According to r2SCAN with HSE06 band edges, Ni on Al's site in Ga3AlP4 [P-43m] (an ordered alloy, in the growth that favours it most, with chemical potentials relative to the elements of -0.66 eV for Ni and -1.19 eV for Al) (remark: an unsure finite-size correction; not checked against measurements) has a formation energy (charge -3, Fermi level at VBM) of 6.52 eV. According to r2SCAN with HSE06 band edges, substitutional indium on the carbon site (InC) in orthorhombic Si$_{2}$CN$_{4}$ [Aea2] (μ_In − μ_In(elemental) = -0.23 eV, μ_C − μ_C(elemental) = 0 eV) (remark: the host itself is unstable; the chemical potentials are unsure; not converged with the cell's size; not checked against measurements) has a formation energy (charge +2, Fermi level at VBM) of 2.88 eV, a formation energy (charge +1, Fermi level at VBM) of 3.86 eV, a formation energy (charge -1, Fermi level at VBM) of 7.06 eV, a formation energy (charge -2, Fermi level at VBM) of 11.45 eV and a defect formation energy with E$_{F}$ halfway between the VBM and CBM of 4.18 eV. According to r2SCAN with HSE06 band edges, substitutional cadmium on the tellurium site (CdTe) in α-TeO$_{2}$ [P4$_{1}$2$_{1}$2] (dopant-favourable growth limit, (Δμ_Cd, Δμ_Te) = (-2.05, -0.97) eV with respect to the elements) (remark: not checked against measurements) has a formation energy (charge -2, Fermi level at VBM) of 5.32 eV and a defect formation energy with E$_{F}$ halfway between the VBM and CBM of 1.15 eV. According to r2SCAN with HSE06 band edges, interstitial Zn in GaAl3P4 [P-43m] (an ordered alloy, in the growth that favours it most, with chemical potentials relative to the elements of 0 eV for Zn) (remark: a lower state may be missing; the guest may have taken a host atom's site; not checked against measurements) has a formation energy (charge 0, Fermi level at VBM) of 2.57 eV. According to r2SCAN with HSE06 band edges, an interstitial gold atom ($\mathrm{Au_{i}}$) in orthorhombic ZnMgO$_{2}$ [Pmc2$_{1}$] (alloy with ordered site occupancies, growth conditions best suited to forming the defect, μ_Au − μ_Au(elemental) = 0 eV) (remark: a lower state may be missing; an unsure finite-size correction; not checked against measurements) has a formation energy (charge +2, Fermi level at VBM) of 1.20 eV. According to r2SCAN with HSE06 band edges, an interstitial ruthenium atom ($\mathrm{Ru_{i}}$) in cubic Zn$_{4}$SeS$_{3}$ [P$\bar{4}$3m] (alloy with ordered site occupancies, growth conditions best suited to forming the defect, μ_Ru − μ_Ru(elemental) = 0 eV) (remark: a lower state may be missing; an unsure finite-size correction; not checked against measurements) has a formation energy (charge +3, Fermi level at VBM) of 1.11 eV. According to DFT-HSE06, substitutional barium on the aluminum site (BaAl) in cubic Al$_{4}$Sb$_{3}$As [P$\bar{4}$3m] (ordered structure, atoms exchanged with the bulk elements) (remark: not converged with the cell's size; not checked against measurements) has a formation energy (charge +1, Fermi level at VBM) of 1.10 eV. According to r2SCAN with HSE06 band edges, W on Zn's site in Zn2SnO4 [P4122] (on the 4a site with 6 O neighbours at a mean 2.13 Å, in the growth that favours it most, with chemical potentials relative to the elements of -1.16 eV for W and -0.48 eV for Zn) (remark: a lower state may be missing; an unsure finite-size correction; not checked against measurements) has a formation energy (charge +4, Fermi level at VBM) of -7.06 eV, a formation energy (charge +3, Fermi level at VBM) of -5.74 eV and a defect formation energy with E$_{F}$ halfway between the VBM and CBM of -0.84 eV.